First-principles data

Compound & Space group & System & Theory & Remark & Result \\
\hline
In4Al5Ga3P6As6 & P1 & - & PET-OMAD-S+D3(BJ) (machine-learned potential) & - & formation energy -0.28 eV/atom \\
CaAu2In2 & - & (100) slab, ca. 9 Å thick, in the ordered crystal's own setting, outermost In sites occupied by Sn & PBEsol & - & mean distance to the nearest neighbour 2.811 Å; height between the outermost atoms 6.949 Å; distance from a replaced site to the nearest atom of the rest of the film 2.770 Å \\
Cs2IrCl4Br2 & I4/mmm & (100) surface, 3.7 Å film & LDA & doubtful: it includes the strain energy of another functional's geometry & surface energy 0.23 J/m2 \\
Ti2Pd2In (100) & No. 127 & 3.7 Å slab & r2SCAN+SOC & - & work function 3.95 eV \\